First-principles data

HSE06 with 30% exact exchange run on chalcopyrite CuGaS2 [I-42d], share: 30 finished: Eg (HSE06, α = 30%) = 2.47 eV [measured: band gap 2.33 eV]
HSE06 with 30% exact exchange run on KCaBi [#129], share: 30 finished: Eg (HSE06, α = 30%) = 1.51 eV